compound, space group, system, method, remark, result, observed
unsupported (010) nanosheet comprising 7 cationic layers of orthorhombic Pca21-Hf0.5Zr0.5O2, -, "polar axis c, Hf and Zr in alternate planes, bare", r²SCAN on r²SCAN+rVV10 geometries, not checked against measurements, γ_surf (mean of both faces) 1.97 J m⁻²; relative energy with the bulk monoclinic (P21/c) phase set to zero 522.0 meV per cation; vacuum-level difference ΔE_vac between the two sides (absolute value) 0.17 eV, -
free-standing (0001) film of 4 cation layers cut from hexagonal (P-3m1) La2O3, -, "indexed on a 3.9 × 3.9 × 6.1 Å cell, 2×2 cell, with 2 × (O added as a peroxide) on each face per 53 Å² cell", HSE06 on r²SCAN+rVV10 geometries, not checked against measurements, "γ_surf (mean of both faces, relative to the crystal and free O2 at 0 K) 0.75 J m⁻²; relative energy with respect to bulk hexagonal P-3m1 and gas-phase O2 at 0 K 314.1 meV per cation; adsorption energy per O atom as peroxide, relative to the bare film and O2 (negative if favorable) 0.048 eV; vacuum-level difference ΔE_vac between the two sides (absolute value) 0.00 eV; Δ(E_vac − E_VBM) relative to the bare film (bulk VBM, mean of the two faces) -0.16 eV", -
free-standing rock-salt (Fm-3m) ZnO(110) slab with 10 cation layers, -, "2×2 cell, with 5 H2O taken up on each face per 51 Å² cell", LDA on r²SCAN+rVV10 geometries, the same calculation in r2SCAN+rVV10 missed its lab check, "γ_surf (mean of both faces, relative to the crystal and free H2O at 0 K) -0.93 J m⁻²; ΔE per adsorbed H2O with respect to the clean film (negative when adsorption is favored) -1.767 eV", -
freestanding (111)-oriented nonpolar Pbcn HfO2 thin film with a thickness of 5 cation layers, -, "indexed on a 4.9 × 5.7 × 5.2 Å cell, at -1.5% biaxial strain, bare", r²SCAN+rVV10, not checked against measurements; it may have no barrier to the lower form; only metastable, "γ_surf (mean of both faces, relative to the equally strained crystal) 1.80 J m⁻²; E − E_bulk(monoclinic P21/c, unstrained) 662.2 meV per cation; E − E_min (E_min: lowest energy found for this film) 114 meV per cation; vacuum-level difference ΔE_vac between the two sides (absolute value) 0.14 eV", -
a free-standing (010) film of 6 cation layers cut from polar orthorhombic (Pca21) ZrO2, -, "polar axis c, bare", one-shot HSE06 on r²SCAN+rVV10 orbitals and geometries, not checked against measurements; it may have no barrier to the lower form; only metastable, γ_surf (mean of both faces) 1.75 J m⁻²; relative energy with the bulk monoclinic (P21/c) phase set to zero 550.0 meV per cation, -
WSi2 (tungsten disilicide), -, "(5 4 -3) face, C11b structure, unreconstructed, vicinal to (110)", DFT (PBEsol), not checked against measurements, γ_surf 2.71 J m⁻², -
cubic Rh (rhodium), Fm-3m, "(7 5 -1) face, unreconstructed, vicinal to (110)", LDA on rescaled PBEsol geometries, not checked against measurements, γ_surf 3.18 J m⁻², -
cubic Ir (iridium), Fm-3m, "(5 3 -1) face, unreconstructed, vicinal to (110)", LDA on rescaled PBEsol geometries, not checked against measurements, γ_surf 3.61 J m⁻², -
a free-standing (110) film of 10 cation layers cut from zinc blende (F-43m) GaN, -, "indexed on a 4.5 × 4.5 × 4.5 Å cell, 2×2 cell, with 6 H2O taken up on each face per 57 Å² cell", r²SCAN on r²SCAN+rVV10 geometries, the same calculation in r2SCAN+rVV10 missed its lab check, "γ_surf (mean of both faces, relative to the crystal and free H2O at 0 K) -1.09 J m⁻²; ΔE per adsorbed H2O with respect to the clean film (negative when adsorption is favored) -1.862 eV", -
hexagonal Co (cobalt), P6_3/mmc, "(20-21) surface, unreconstructed, terrace ending in a close pair of planes, vicinal to (10-10), lowest-energy edge termination in PBEsol, whose least coordinated atom is Co with 8 neighbours", r²SCAN+rVV10 on rescaled PBEsol geometries, not checked against measurements, γ_surf 2.84 J m⁻², "Co (Fm-3m): mean surface energy 2.282 J/m² (high temperature, near melting point)"
MoSi2, -, "(3 3 -2) surface, C11b structure, unreconstructed, vicinal to (110), lowest-energy edge termination in PBEsol at midway chemical potentials, whose least coordinated atom is Si with 5 neighbours, with 1 more Si atom per period than the crystal and its terraces would have", RPBE on rescaled PBEsol geometries, not checked against measurements, γ_surf (chemical potentials midway between the pure elements' limits) 2.03 J m⁻², -
unsupported (110) slab of rutile GeO2 (space group P42/mnm) containing 4 cation layers, -, "2×1 cell, with 1 × (O replaced by 2 Cl) on each face per 36 Å² cell", r²SCAN on r²SCAN+rVV10 geometries, not checked against measurements, "γ_surf (mean of both faces, relative to the crystal and free HCl and H2O at 0 K) 0.68 J m⁻²; ΔE_f with respect to the bulk rutile (P42/mnm) phase and free HCl and H2O at 0 K 190.2 meV per cation; total-energy change per oxygen atom of the bare film replaced by 2 Cl, with uptake of HCl and release of H2O (exothermic if negative) -1.065 eV; vacuum-level difference ΔE_vac between the two sides (absolute value) 0.00 eV", -
"a free-standing (111) film of 5 cation layers cut from cubic (fluorite, Fm-3m) CeO2", -, with 3 × (O replaced by 2 F) on each face per 51 Å² cell, r²SCAN+rVV10, not checked against measurements, "γ_surf (mean of both faces, relative to the crystal and free HF and H2O at 0 K) -0.41 J m⁻²; energy relative to the bulk cubic (fluorite, Fm-3m) phase and free HF and H2O at 0 K -129.8 meV per cation; total-energy change per oxygen atom of the bare film replaced by 2 F, with uptake of HF and release of H2O (exothermic if negative) -1.552 eV; vacuum-level difference ΔE_vac between the two sides (absolute value) 0.00 eV; Δ(E_vac − E_VBM) relative to the bare film (bulk VBM, mean of the two faces) 1.04 eV", -